Computed values

Within GGA-PBEsol, an interstitial O impurity at the (1 4̄ 0)/(1̄0 2̄ 7) asymmetric Σ51 boundary, 48.9°, in bcc Mo (MLFF-screened site, rank 1 out of 121 counting from the most stable, areal solute concentration 0.81 atoms/nm²) (remark: not checked against measurements) is found to have an energy change on moving the solute from its most stable site in bulk Mo to this site (negative if bound) of -2.90 eV.